DFT results

When an In atom (with a share of the trapped electrons; neighbours O at 2.07, 2.19, 2.19, 2.23 and 2.41 Å; nearest metal In at 2.84 Å; 3.82 Å from the defect) at an O vacancy holding one H (charge -1; as H on metal; the missing O was bonded to 2 In and 1 Zn; nearest metals In at 1.9 Å, In at 2.0 Å, In at 2.6 Å, Ga at 3.2 Å and Ga at 3.3 Å) in non-crystalline InGaZnO₄ formed by cooling at 270 kelvin per picosecond is calculated with HSE06 ΔSCF on r²SCAN geometries (remark: not checked against measurements; a learned potential made the glass; metals trap two of the electrons, and in HSE06 such forms are almost never as stable as charge +1; includes a lasting rearrangement of the glass; without the cell's charged background, about 0.2 eV higher per unit of positive charge), the core-level In 3d binding-energy shift (relative to its element's mean in the defect-free film) is -0.60 eV.